Calculated properties

crystal	space group	case	functional	remark	result	expt.
ordered Mo0.25W0.75Te2	Pm	-	PBE+D3(BJ)	-	near-Fermi-level density of states (DOS, window half-width ≈ 0.4 eV) 0.310 states/eV per atom	-
zinc-blende CdO	-	(1 1 0) slab, 10.7 Å thick layer	PBEsol	-	IP 5.81 eV	-
ordered HgTe0.5Se0.5	P-4m2	-	LDA	-	maximum phonon frequency at Γ (simulation cell) 168.7 cm⁻¹; mixing enthalpy with respect to F-43m HgTe and F-43m HgSe 12.09 meV atom⁻¹	-
ordered Hf0.8Zr0.2C	C2/m	-	PET-OMAD-S (machine-learned potential)	-	bulk modulus B0 223 GPa	-
W2Se3Te	-	sheet	r2SCAN	doubtful	IP 4.94 eV	-
BiSbTe3	R-3m	2D sheet, number of layers: 3	r2SCAN+D4	-	orientationally averaged effective hole mass (harmonic average) 1.182 mₑ	-
chromium tantalum oxide CrTaO4	I4_1md	(1 1 0) slab, 4.7 Å thick layer	PBEsol	-	IP 5.76 eV	-
Hf2TiCN2	P3m1	neutral Ti vacancy, 24-atom cell	PBE	-	near-Fermi-level density of states (DOS, window half-width ≈ 0.4 eV) 0.158 states/eV per atom	-
cobalt nickel silicide CoNiSi4	P4/nmm	(1 0 0) slab, 7.5 Å thick layer	PBEsol	-	average nearest-neighbor distance 2.294 Å; z_max − z_min of the slab's atomic positions 5.789 Å; minimum atomic pair distance r_min 2.250 Å	-
GeSb2Te4	-	neutral Te antisite on the Ge site in a sheet, 28 atoms/cell	HSE06@PBE	-	calculated largest Eg near the Fermi energy 0.625 eV; calculated energy gap between occupied and unoccupied states 0.625 eV	-
Fe2PtNi3	P4/mmm	(110) surface, 7.3 Å film	WC	-	work function 4.54 eV	-
TaWN2	Pmc21	(010) surface, 17.5 Å film	PET-MAD-S 1.6 (machine-learned potential)	-	surface energy γ 2.62 J m-2	-
Ga5N2P2As	R3m	-	PET-OMAD-S (machine-learned potential)	-	average volume per atom 16.8 Å^3/atom	-
intermetallic CoGa2	P4/mmm	(0 0 1) slab, 22.8 Å thick layer	r2SCAN	-	work function 4.26 eV	-
intermetallic NiCuAl	P3m1	neutral Al antisite on the Cu site, 27-atom cell, μi = μi(pure element)	PBE	-	defect formation energy -0.66 eV	-
ordered Hf0.5Zr0.5	P-3m1	-	PBEsol	-	mass per unit volume 10.29 g/cm^3; average nearest-neighbor distance 2.931 Å; cell length a 4.945 Å; cell parameter along the c axis 6.167 Å; average nearest-neighbor distance around Zr (CN = 11) 3.145 Å; average nearest-neighbor distance around Hf (CN = 11) 3.144 Å	-
lead zinc oxide PbZnO2	P4/nmm	neutral Pb antisite on the Zn site, 32 atoms/cell	PBEsol	-	average displacement of first-nearest-neighbor atoms away from the defect site 0.173 Å; largest displacement magnitude among host-lattice atoms 0.498 Å	-
BeZn2S2Se	Imm2	(010) surface, 22.2 Å film	PBE0@PBE	-	IP 6.92 eV	-
intermetallic CoFe	Imma	-	r2SCAN	-	net spin moment 2.31 Bohr magnetons per atom	CoFe (ordered CsCl type, Pm-3m): saturation moment per atom 2.5 μB (298 K, atomically ordered, approximate value)
niobium rhenium silicide NbReSi	P-62m	(10-10) slab, 17.7 Å thick layer	r2SCAN	-	near-Fermi-level density of states (DOS, window half-width ≈ 0.2 eV) 0.494 states/eV per atom	-
TaWSi4	-	(010) film, about 8 Å thick ({001} on the underlying tetragonal axes)	PBE	-	work function 4.25 eV	-
Sb2S3	R-3m	2D sheet, 1-layer slab	HSEsol	-	calculated lowest direct bandgap 1.361 eV	bulk Sb2S3 (Pnma): smallest direct gap 1.72 eV (single crystal, optical absorption)
intermetallic Au2In3Sn	R-3m	(10-11) slab, 8.0 Å thick layer	r2SCAN	doubtful: it includes the strain energy of another functional's geometry	surface energy γ 0.64 J m-2	-
cobalt cadmium antimonide CoCdSb4	P2_1/c	-	SevenNet-l3i5 (machine-learned potential)	-	VRH shear modulus G 15.41 GPa; Hill-averaged Young's modulus 42.79 GPa; maximum phonon frequency at Γ (simulation cell) 222.6 cm⁻¹	-